Simulation summary

Crystal; Space group; Case; Theory; Remark; Result
diffusion of the pair of substitutional In and a vacancy on Ni sites in bulk CsCl-type NiAl; -; -; r2SCAN; not checked against measurements; migration barrier 2.74 eV
fluorinated monoclinic HfO2(-111) surface (18.3 F/nm²); -; "surface F atom (bonded to Hf; 0.5 Å below the adsorbate-free surface's top heavy atom) beside intact adsorbed HF, coverage 0.76 per nm²"; r2SCAN ΔSCF on r2SCAN+rVV10 geometries; "its lab check passed, but had no case like this; the surface is metastable, as it has a lower form; a bond of the surface opens"; core-level F 1s binding energy (from the vacuum level of the adsorbate-free surface, calibrated to one measured line) 691.19 eV
one Pt atom on free-standing pristine monolayer 1H-MoS2, at 6% biaxial tension; -; -; r2SCAN+rVV10; this method missed its lab check; "binding energy (at its deepest site, against the free atom, positive if bound) 3.54 eV; energy relative to the free atom (at the transition state for passing through) -2.46 eV; energy relative to bulk Pt (at its deepest site) 2.57 eV; energy relative to bulk Pt (at the transition state for passing through) 3.65 eV"
gaseous TiCp(OMe)2; -; name: (cyclopentadienyl)dimethoxotitanium; binary-encounter-Bethe (BEB) theory on Hartree-Fock orbitals with an ωB97M-V threshold; not checked against measurements; "electron-impact ionization rate coefficient (Maxwellian electrons, kT = 2 eV) 7.6e-16 m³/s; electron-impact ionization rate coefficient (Maxwellian electrons, kT = 3 eV) 5e-15 m³/s; electron-impact ionization rate coefficient (Maxwellian electrons, kT = 5 eV) 2.9e-14 m³/s"
bare (001) surface of the monoclinic polymorph of ZrO2; -; ordered monolayer of the carboxylic acid C7H6O2 (R-COOH → RCOO* + H*, R = phenyl, H* on a surface anion), 2.48 molecules per nm², 2 per cell; rev-vdW-DF2; "this kind of calculation missed its lab check; includes a rearrangement of the surface"; monolayer thickness (from the uncoated surface's top atom to the molecules', not counting H) 5.0 Å
polar orthorhombic (Pca21) Hf0.5Zr0.5O2 with Be on 3.12% of the cation sites and compensating vacancies on 1.56% of the O sites; -; (111) film at 0% biaxial strain, one quasi-random Zr16Hf15BeO63 cell, lowest unconstrained path found for polarization reversal in 32 formula units; r2SCAN+rVV10; not checked against measurements; switching barrier 30.1 meV per formula unit
amorphous mixed oxide of indium, gallium and zinc in the atomic proportions 1:1:4; -; "O atom (bonded to 4 Zn; 3.29 Å from the defect) at an O vacancy holding one H (charge +1; as H on metal; the missing O was bonded to 1 In and 2 Zn; nearest metals Zn at 1.7 Å, Zn at 1.7 Å, Zn at 2.8 Å, In at 3.0 Å and In at 3.3 Å)"; r2SCAN; "such values missed their lab check; a learned potential made the glass; includes a lasting rearrangement of the glass"; "quadrupole coupling C_Q of ¹⁷O 2.57 MHz; field-gradient asymmetry η 0.44"
gas-phase dissociative ionization e⁻ + PMe2(SiMe3) → PMe2⁺ + SiMe3 + 2 e⁻; -; -; PBE0-D3(BJ)//ωB97X-D3(BJ); not checked against measurements; thermochemical threshold energy at 0 K 10.94 eV
InSb-I; -; Cd_In center, in the growth that favours it most, with chemical potentials relative to the elements of -0.16 eV for Cd and -0.41 eV for In; r2SCAN+rVV10 with HSE06 band edges + a hydrogenic model with r2SCAN's band mass; "an unsure finite-size correction; not checked against measurements"; formation energy with Fermi level at valence band top (charge 0) 0.56 eV
amorphous mixed oxide of indium, gallium and zinc in the atomic proportions 2:1:3; -; In atom (bonded to 5 O at 2.05 to 2.20 Å), defect-free, quenched sample 5; HSE06 on r2SCAN geometries; "such values missed their lab check, which had only other elements; a learned potential made the glass"; quadrupole coupling C_Q of ¹¹⁵In 168 MHz
tin interstitial in amorphous W64B20N16; -; relaxed from the largest voids, mean over sites; PBEsol on r2SCAN geometries; "the same calculation in r2SCAN missed its lab check; a learned potential made the glass; a lower path may be missing; other atoms move most in some hops; single hops understate the barrier to diffusion"; barrier of the easiest single hop 3.56 eV
C; Fd-3m; Ba_C center, charge -2, no free-carrier scattering, 1e20 defects/cm³; HSE06 (partly with r2SCAN force constants) + T-matrix and Boltzmann transport; "the same calculation in r2SCAN missed its lab check on dopants that give free carriers; from a small supercell, whose images affect the defect strongly"; "mean phonon-defect scattering rate from the mass change alone (4 THz) 8.9 ns⁻¹; mean phonon-defect scattering rate from the mass change alone (6 THz) 220 ns⁻¹; mean phonon-defect scattering rate from the mass change alone (8 THz) 730 ns⁻¹; mean phonon-defect scattering rate from the mass change alone (12 THz) 96 ns⁻¹; mean phonon-defect scattering rate from the mass change alone (16 THz) 59 ns⁻¹; mean phonon-defect scattering rate from the mass change alone (24 THz) 75 ns⁻¹"